We ran rigid-ion Morse (force field) on MgZrO3 (magnesium zirconate) (R3c) and found that its volume is 12 Å³/atom.
When unstrained BeO (P63mc) is measured, the band gap is 10.5 eV. When zincblende beryllia (biaxially strained by +2% in the (110) plane, cell otherwise fixed) is calculated with DFT-r2SCAN, the calculated smallest direct gap is 7.974 eV.